First-principles data

When the band of the Si-H stretch of SiH bonded to two Si and Sn (one mode per cell) at the reacting site before the step H* + H* → H2(g) (at neighbouring atoms of two dimers in one row (Si-H and Sn-H)) on Si(001)-2x1 with a chemisorbed H layer (slab model with a cell area of 2.4 nm²) is calculated with r2SCAN+rVV10, the average bond length for the stretching mode is 1.492 Å and the Cartesian force constant of the bonded pair projected onto the bond axis is 16.2 eV/Å².
We ran rev-vdW-DF2 on the band of the O-H stretch of hydrogen-bonded OH bonded to Ga and In (one mode per cell) at the reacting site after the step O-AlCl2* + H2O → O-AlCl(OH)* + HCl (earlier: AlCl3 monomer binds at O-H and loses Cl as HCl) on a-InGaZnO4 (6.9 OH/nm²) (slab model with a cell area of 1.2 nm²) (remark: one small patch, and a learned potential made the glass; the product may have lower forms) and found that its average bond length for the stretching mode is 1.002 Å.
When the band of the O-H stretch of weakly hydrogen-bonded OH bonded to two Al (the lower in wavenumber of 2 such; one mode per cell) at the reacting site before the step O-SiMe3* + AlMe3 → O-AlMe2* + SiMe4 (earlier: SiMe3(NMe2) binds at O-H and loses NMe2 as HNMe2) on surface-hydroxylated α-Al2O3(0001) with bridge-bonded OH at an areal density of 15.3 nm⁻² (slab model with a cell area of 1.4 nm²) is calculated with PBEsol, the average bond length for the stretching mode is 0.969 Å.
When the band of the O-H stretch of weakly hydrogen-bonded OH bonded to Si (3 modes per cell) at the reacting site before the step O-HfBr3* + H2O → O-HfBr2(OH)* + HBr (earlier: HfBr4 binds at O-H and loses Br as HBr) on hydroxylated (101) face of α-cristobalite SiO2 with 4.9 OH nm⁻² present as single silanols (slab model with a cell area of 1.6 nm²) is calculated with PBEsol, the average bond length for the stretching mode is 0.979 Å.